Q: What does r2SCAN+rVV10 give for the band of the antisymmetric Hf-O stretch of O bonded to two Hf (mixed with the antisymmetric Hf-O stretch of OH bonded to two Hf; one mode per cell) at the reacting site after the step O-H* + O-HfCl3* → (O)2HfCl2* + HCl (earlier: HfCl4 binds at O-H and loses Cl as HCl) on HfO₂ (amorphous, surface OH: 6.7 nm⁻²) (in-plane cell area of 1.2 nm²) (remark: such values missed their lab check in r2SCAN+rVV10; one small patch, and a learned potential made the glass; the product may have lower forms)?
A: The harmonic frequency ω is 659 cm-1.

Task: estimate the rev-vdW-DF2 result for the band of the antisymmetric deformation of CH3 bonded to Si (6 modes per cell) at the reacting site before the step O-SiMe3* + HfCl4 → O-HfCl3* + SiMe3Cl (earlier: SiMe3(NMe2) binds at O-H and loses NMe2 as HNMe2) on SiO₂(101) (α-cristobalite, 4.9 single silanols/nm²) (in-plane cell area of 1.6 nm²) (remark: such values missed their lab check in r2SCAN+rVV10).
Answer: intensity-weighted centroid of the harmonic frequencies 1414 cm-1

Task: estimate the r2SCAN+rVV10 result for the band of the N-C stretch of CH2 bonded to C and N (mixed with the C-C stretch of CH3 bonded to C; wag of NH2 bonded to Hf and Si; the lower in wavenumber of 2 such; one mode per cell) at the reacting site after the step N-H* + Hf(NEtMe)4 → N-Hf(NEtMe)3* + HNEtMe on (NH₂ + H)/Si(100)-(2×1) with one pair on every dimer and all pairs oriented alike along the row (in-plane cell area of 1.2 nm²) (remark: the product may have lower forms).
Answer: harmonic frequency ω 874 cm-1

Q: What does HSE06 at r2SCAN's lattice give for the fluorine-silicon pair (F_O–Si_Y) in cubic yttrium(III) oxide (charge +2, C1 symmetry, local vibrational mode: the highest of 4, mainly a stretch of O-Si) (remark: its lab check passed, but had no case like this)?
A: The harmonic frequency ω is 798 cm-1.

Task: estimate the rev-vdW-DF2 result for the band of the bend of OH bonded to Ga (the higher in wavenumber of 2 such; one mode per cell) at the reacting site before the step O-H* + HfCl4 → O-HfCl3* + HCl on amorphous InGaZnO4 with 6.9 OH per nm² (1.2 nm² cell) (remark: such values missed their lab check in r2SCAN+rVV10; one small patch, and a learned potential made the glass).
Answer: harmonic frequency ω 872 cm-1

Task: estimate the r²SCAN result for the oxygen-silicon pair (O_As–Si_Ga) in gallium(III) arsenide (GaAs) (charge +2, Cs symmetry, local vibrational mode: the highest of 4, shared by the defect's O and Si).
Answer: harmonic frequency ω 849 cm-1, harmonic vibrational frequency (64-site supercell, single k-point) 850 cm-1, harmonic LVM frequency ω with ³⁰Si instead of ²⁸Si as the defect Si atom 839 cm-1 and harmonic wavenumber after ¹⁶O → ¹⁸O isotopic substitution of the defect's oxygen 819 cm-1

Q: What does PBEsol give for the band of the symmetric Mo-O stretch of O bonded to three Mo (8 modes per cell) on Mo(110)-(2×1)-O with O in threefold hollows at half-monolayer coverage (in-plane cell area of 1.1 nm²) (remark: such values missed their lab check in r2SCAN+rVV10)?
A: The intensity-weighted centroid of the harmonic frequencies is 594 cm-1.

Task: estimate the RPBE at r2SCAN's lattice result for the boron-gallium pair (B_Ga–Gaᵢ) in gallium(III) nitride (GaN) (charge 0, Cs symmetry, local vibrational mode: the 2nd highest of 4, mostly of atoms other than the defect's B).
Answer: harmonic frequency ω 766 cm-1